First-principles data

Li3InP2 (space group Cmce) by HSE06 -> energy of formation -0.67 eV/atom
(2-1-13)-oriented rhombohedral Ba1 Ga2 Ge15 In6 Sr3 surface (space group R3, rhombohedral) by r2SCAN (remark: perhaps lowered by a distortion) -> surface energy 0.69 J/m2
orthorhombic Ge1 Li3 Rh3 Sn2 Ti1 Zr2 (space group Imm2, orthorhombic) by MPB, on r2SCAN+rVV10 with the gap of HSE06 -> least pitch of two waveguides at 1550 nm 767 nm
(100)-oriented monoclinic In2 Se5 Ti1 surface (space group C2/m, monoclinic) by r2SCAN (remark: perhaps lowered by a distortion) -> surface energy 0.23 J/m2
trigonal B2 K3 Nb3 O12 (space group P31m, trigonal) by r2SCAN -> energy of formation -2.75 eV/atom
(01-12)-oriented rhombohedral As3 Cd3 Cs1 Ge1 Hg3 Se12 surface (space group R3, rhombohedral) by r2SCAN+rVV10 (remark: may be polar) -> surface energy 0.53 J/m2
cubic O8 Pd6 Te1 (space group Fm-3m, cubic) by r2SCAN+rVV10 -> energy of formation -0.62 eV/atom
(010)-oriented orthorhombic As1 Cs2 In1 Te1 surface (space group Ima2, orthorhombic) by r2SCAN+rVV10 -> ionization energy 2.93 eV